[r²SCAN] hexagonal BiCHf₂ (P6₃/mmc): Drude plasma energy ħΩ_p = 5.70 eV, rms Fermi velocity ⟨v_F²⟩^(1/2) = 7.44 ×10⁵ m/s, interconnect figure of merit ρλ = 11.6 ×10⁻¹⁶ Ω m², minimum plasma frequency = 3.47 eV, highest plasma frequency ωp in any direction = 6.54 eV, best-axis ρλ = 8.72 ×10⁻¹⁶ Ω m²
[r²SCAN] orthorhombic IrNi₃ (Cmmm): nearest-neighbour bond length d(Ni–Ir) = 2.54 Å, nearest-neighbour spacing d(Ni–Ni) = 2.54 Å
[r²SCAN] orthorhombic CoPt₃ (Cmmm): mean imaginary dielectric constant ε₂ due to interband transitions at wavelengths of 800 to 2500 nm = 52
[HSE] tetragonal Ag₂AlSbTe₄ (I4̄): calculated Eg (direct) = 1.37 eV, calculated SOC-corrected band gap = 0.93 eV, calculated minimum direct band gap with spin-orbit coupling = 1.10 eV